Simulation summary

Q: What does HSE06 hybrid DFT give for the point defect F_{N} in wurtzite gallium mononitride (charge +1, spin 1/2, about Cs symmetry, nucleus: Ga with 3 N at 1.95 Å, with the most spin) (remark: this charge is never the stable one)?
A: The quadrupole coupling eQVzz/h of ⁶⁹Ga is 30.5 MHz, the field-gradient asymmetry η is 0.03, the net spin on the atom (in its Voronoi cell) is 0.360 electrons, the net s spin on the atom (in its PAW sphere) is 0.092 electrons, the net p spin on the atom (in its PAW sphere) is 0.134 electrons and the net d spin on the atom (in its PAW sphere) is 0.004 electrons.